Simulation summary

RhSn2 intermetallic (#64), +1% uniaxial deformation along [100]; r²SCAN; longest distance from Rh to its first shell of neighbours: 2.931 Å; mean transverse strain: -0.259 %
demicheleite-(Br) (bismuth thiobromide); LDA (remark: doubtful); hole mass (harmonic mean over directions): 0.875 m_e
Sc6HfGeN (#216); MS-B86bl; formation energy: -0.5 eV/atom
HfGe2 (P6/mmm); WC (remark: doubtful: it includes the strain energy of another functional's geometry); formation energy: 0.0 eV/atom
C18H14O2Se2 (#2), biaxial ε_∥ = -0.75%, (010) plane; HSE06+D3(BJ) (remark: doubtful); mean electron effective mass: 1.10 m_e
InAl4PSb4 (#82); M05; computed smallest direct gap: 2.594 eV
CuBi (Pmma), +2% biaxial strain in the (001) plane; r2SCAN+D3(BJ); energy relative to the unstrained cell: 7.952 meV/atom; mean in-plane stress, positive in tension: 3.034 GPa
Ti2WAl2 intermetallic (#12), biaxial ε_∥ = -1.2%, (001) plane; r²SCAN; longest distance from Ti to its first shell of neighbours: 3.336 Å; strain normal to the (001) plane: 0.777 %
Lu3IrCo2 intermetallic (#164); PBEsol; formation energy: -0.4 eV/atom
Gd3Al5O12 garnet; PET-OMat-S (machine-learned potential); shear modulus (Hill average): 95.57 GPa; Young's modulus (Hill average): 240.5 GPa; elastic constant C11: 292.0 GPa; elastic constant C12: 102.6 GPa; elastic constant C44: 96.16 GPa; Poisson's ratio (Hill average): 0.258
Ta2SnO6 (C2/c); PBEsol; computed band gap: 2.2 eV
ferruccite (sodium borofluoride), +1.2% uniaxial deformation along [001]; LDA; energy relative to the unstrained cell: 0.419 meV/atom; uniaxial stress, positive in tension: 0.990 GPa